initially bare monoclinic HfO2(-111), then modified (O replaced by S: 5.3 per nm²), recoil ejection of HfS from the surface, kick along the outward normal to the group HfS as a whole with ligands that it shared with its neighbours, which has 3 Hf-O, 2 Hf-S and 1 S-Hf bonds to the surface and whose Hf lies 1.44 Å below the highest atom, 1.31 nm² cell at 0 K | r2SCAN | pre-kick mean Hf-O bond length to the surface: 2.11 Å | pre-kick mean Hf-S bond length to the surface: 2.56 Å | length of the S-Hf bond anchoring it to the surface prior to recoil: 2.47 Å | Hf–S distance inside the group before the recoil kick: 2.39 Å | net charge of the group from Bader analysis before the impulse: 1.33 e | net Bader charge of the kicked hafnium atom prior to recoil: 2.37 e